{"formula": "alpha-cristobalite SiO2 (101) surface carrying 4.9 × 10¹⁴ single silanols/cm²", "case": "band of the Sn-O stretch of OH bonded to Sn (the higher in wavenumber of 2 such; one mode per cell) at the reacting site before the step Sn-O-H* + HfCl4 → Sn-O-HfCl3* + HCl (earlier: SnCl4 binds at O-H and loses Cl as HCl, then H2O replaces the grafted group's Cl with OH, releasing HCl (three times)), cell area 1.6 nm²", "xc": "rev-vdW-DF2", "remark": "such values missed their lab check in r2SCAN+rVV10", "band position (harmonic approximation) [1/cm]": 597}
{"formula": "clean Si(001)-2×1", "case": "band of the symmetric stretch of H bonded to Ge and Si (one mode per cell) at the reacting site after the step Ge2H6(g) → Ge2H5* + H* (at the two atoms of one dimer (bare Si and bare Ge)), 2.4 nm² cell", "xc": "PBEsol", "remark": "the product may have lower forms", "band position (harmonic approximation) [1/cm]": 896}